DFT results

We ran Boltzmann equation in PET-MAD, on a structure that the potential relaxed and DFT didn't on orthorhombic CsZn2GeP3 [No. 40] (temperature: 300) and found that its ratio of coherences' conductivity κC to total lattice thermal conductivity at room temperature (Boltzmann equation, machine-learned force field) is 1.93 %, its 4-phonon scattering normalised by total scattering for heat-transporting modes at room temperature (phonon Boltzmann equation, MLFF) is 10.5 %, its mean free path above which phonons carry half of the heat at room temperature (Boltzmann transport, machine-learned potential) is 153.4 nm, its a-axis lattice thermal conductivity at room temperature (BTE, machine-learned potential) is 6.83 W/mK, its MLIP-BTE κl ∥ b at room temperature is 7.70 W/mK and its c-axis lattice thermal conductivity at room temperature from the Boltzmann transport equation with a machine-learned potential is 7.95 W/mK.

We ran HSE06 hybrid DFT on TlNi3ScHf3Te8 [Cm] (temperature: 300) and found that its lattice thermal conductivity along the c axis at room temperature (BTE, HSE06) is 0.09 W/mK.

We ran strained cells' stresses (r2SCAN+rVV10) on 2H-WTe2 [P63/mmc] (temperature: 900, carriers: electrons, doping: 19) and found that its longitudinal (P-wave) modulus fed into AMSET is 84 GPa.

We ran r2SCAN meta-GGA on cubic Ta3Zn2GaC [No. 227] and found that its total magnetic moment per atom is 0.00 μ_B/atom.

When the (11-21) surface plane of hexagonal CsAu3 [No. 189] is calculated with r2SCAN+rVV10, the surface energy σ is 0.63 J/m².

When trigonal Lu3BiSb2 [No. 164] is calculated with r2SCAN meta-GGA, the density is 9.45 g/cm³, the decomposition energy ΔEd (compound minus competing phases) is 1 meV atom⁻¹, the cohesive energy of the solid is 4.50 eV per atom and the density of states at the Fermi energy is 0.11 per eV per atom.

We ran r2SCAN meta-GGA on tetragonal KBa2SrTi2Ta2O12 [No. 115] and found that its density is 6.80 g/cm³, its decomposition energy ΔEd (compound minus competing phases) is 3 meV atom⁻¹, its cohesive energy of the solid is 6.57 eV per atom and its density of states at the Fermi energy is 0.21 per eV per atom.

When the (0001) surface plane of trigonal MgBeBN [No. 164] is calculated with r2SCAN meta-GGA, the surface energy σ is 1.59 J/m².

When monoclinic Ge2SiAs3 [No. 12] (nonmagnetic calculation) is calculated with r2SCAN meta-GGA, the heat of formation is -0.04 eV per atom.

When tetragonal NaZnBiSb [No. 139] is calculated with r2SCAN meta-GGA, the atomic volume is 28.2 Å^3/atom.

We ran r2SCAN meta-GGA on InGaVO4 [Imma] and found that its theoretical bandgap energy is 0.00 eV.

When Na5InSe4 [Pbca] is calculated with r2SCAN+rVV10, the compression modulus is 26 GPa.

We ran r2SCAN, with independent particles on trigonal Sc6Sn2O [No. 164] and found that its film k at 365 nm is 2.00 and its film n at 365 nm is 2.51.

When trigonal GeSb2 [No. 164] is calculated with r2SCAN+rVV10, the compression modulus is 68 GPa.

When monoclinic Si15As11 [No. 10] is calculated with r2SCAN meta-GGA, the heat of formation is -0.08 eV per atom.

We ran r2SCAN meta-GGA on MgZr(BO3)2 [R-3] and found that its ion-clamped dielectric constant (r²SCAN) is 3.39.

We ran r2SCAN+rVV10 on the (210) surface of NaGeTe2 [P2/c] and found that its surface energy σ is 0.32 J/m².

When NaTaSe2 [P63/mmc] (temperature: 300, bands: hse06, carriers: holes, doping: 19) is calculated with perturbation theory (r2SCAN), the electronic relative permittivity εel provided to AMSET is 11.2.

When tetragonal Ba2Gd2O5 [No. 99] is calculated with r2SCAN meta-GGA, the atomic volume is 18.9 Å^3/atom.

We ran r2SCAN+rVV10 on orthorhombic MgAlAsSe [No. 31] and found that its heat of formation is -0.98 eV per atom.

We ran r2SCAN meta-GGA on K3Na2AlGe2S8 [P1] (temperature: 300) and found that its LTC in the direction of easiest heat flow at room temperature from the phonon Boltzmann equation at the r2SCAN level is 0.65 W/mK, its mean κ_lat at room temperature with no phonon–isotope scattering (r2SCAN phonon BTE) is 0.51 W/mK, its fractional four-phonon contribution to the inverse lifetime of heat-carrying phonons at room temperature from Boltzmann transport theory at the r2SCAN level is 17.1 %, its r2SCAN BTE mean free path Λ50 at 50% thermal conductivity accumulation at room temperature is 5.9 nm, its κ_lat along the a axis at room temperature from the phonon Boltzmann equation in r2SCAN is 0.47 W/mK and its κL along b at room temperature (r2SCAN, phonon BTE) is 0.51 W/mK.

When K2Cu3Se2Br [R-3m] is calculated with HSE06 hybrid DFT, the theoretical minimum direct energy gap is 2.36 eV and the theoretical band gap including spin-orbit coupling is 2.28 eV.

When cubic BaInO3 [No. 221] is calculated with r2SCAN meta-GGA, the theoretical bandgap energy is 0.00 eV.

When monoclinic ordered MgSnAs1.5P0.5 [No. 5] is calculated with r2SCAN+rVV10, the compression modulus is 57 GPa.

We ran DFT (PBEsol) on tetragonal Cd2AsI [No. 122] and found that its compression modulus is 33 GPa.

When LaSiO [R-3m] is calculated with r2SCAN with the gap of HSE06, with independent particles, the film k at 193 nm is 1.61, the film n at 193 nm is 1.90 and the thickness needed to block 193 nm light to OD 3 is 66 nm.

We ran r2SCAN+rVV10 on Tl4Si2Te5Se [P-1] and found that its heat of formation is -0.31 eV per atom.

When the (103) surface plane of orthorhombic TaMo3 [No. 71] is calculated with r2SCAN meta-GGA, the E_vac − EF is 3.88 eV.

We ran r2SCAN meta-GGA on the (010) surface plane of orthorhombic BaSnGe [No. 62] and found that its surface energy σ is 0.44 J/m².

When hexagonal thallium indium sulfide [No. 194] is calculated with r2SCAN meta-GGA, the theoretical bandgap energy is 0.98 eV. When TlInS2 (C2/c) is measured, the band gap is 2.2 eV (indirect).

When the (001) surface of CsZr4O4(AsO4)3 [P-42m] is calculated with r2SCAN meta-GGA, the surface energy σ is 0.59 J/m².

When rhombohedral La2MgSiO6 [No. 148] is calculated with DFT (PBEsol), the density is 6.47 g/cm³ and the decomposition energy ΔEd (compound minus competing phases) is 10 meV atom⁻¹.